First-principles data

TiIrAu [Cmcm] | r2SCAN meta-GGA | field gradient Vzz (Ir): -10.9 ×10²¹ V/m² | field gradient's asymmetry (Ir): 0.52
Hf2PdPt [Pmn21] | r2SCAN meta-GGA | field gradient Vzz (Pt): 29.8 ×10²¹ V/m² | field gradient's asymmetry (Pt): 0.01
Ta2Au [I4/mmm] | r2SCAN meta-GGA | field gradient Vzz (Au): -28.1 ×10²¹ V/m² | field gradient's asymmetry (Au): 0.00
LaPt4Bi12 [Im-3] | r2SCAN+rVV10 | field gradient Vzz (Pt): 2.45 ×10²¹ V/m² | field gradient's asymmetry (Pt): 0.00
K3NaOs2O9 [P63/mmc] | r2SCAN meta-GGA | field gradient Vzz (Os): -12.1 ×10²¹ V/m² | field gradient's asymmetry (Os): 0.97
Sr2Ca6IrPd [Fm-3m] | r2SCAN meta-GGA | field gradient Vzz (Pd): 0.00 ×10²¹ V/m²
Ba3Pd3Pt [C2/m] | r2SCAN meta-GGA | field gradient Vzz (Pt): -20.5 ×10²¹ V/m² | field gradient's asymmetry (Pt): 0.74
Ba8CaAu4 [C2/m] | r2SCAN meta-GGA | field gradient Vzz (Ca): -0.56 ×10²¹ V/m² | field gradient's asymmetry (Ca): 0.53
LiCm2IrO6 [P21/c] | r2SCAN meta-GGA | field gradient Vzz (Li): -0.09 ×10²¹ V/m² | field gradient Vzz (Ir): 18.5 ×10²¹ V/m² | field gradient's asymmetry (Ir): 0.44
HfCoPt2 [I4/mmm] | r2SCAN meta-GGA | field gradient Vzz (Pt): 3.74 ×10²¹ V/m² | field gradient's asymmetry (Pt): 0.00
K2Ag2Au [Immm] | r2SCAN meta-GGA | field gradient Vzz (Au): -27.0 ×10²¹ V/m² | field gradient's asymmetry (Au): 0.50 | quadrupole coupling size (Au): 357 MHz | highest NQR line (Au): 186 MHz
BaIrGe2 [Cmcm] | r2SCAN meta-GGA | field gradient Vzz (Ir): -6.51 ×10²¹ V/m² | field gradient's asymmetry (Ir): 0.92